Simulation summary

When H2_ads → 2 H_ads on Ru(10-15) (preadsorbed acac, 2.4 nm⁻²) (1.69 nm² cell, acac: acetylacetonate) is calculated with harmonic transition-state theory on r2SCAN+rVV10//rev-vdW-DF2 (remark: the same calculation in rev-vdW-DF2 missed its lab check on clean surfaces' barriers; it may split as it lands), the log10(kf/s⁻¹) at 200 °C is 12.2, the log10(kf/s⁻¹) at 300 °C is 12.4 and the log10(kf/s⁻¹) at 400 °C is 12.5.